{"formula": "PdCaN", "sg": "P4_2/mmc", "xc": "optB86b-vdW", "atomic volume [Å^3/atom]": 16.5}
{"formula": "Tl2BaTe4", "sg": "Cccm", "xc": "GGA-PBEsol", "formation energy from the elements [eV per atom]": -0.55}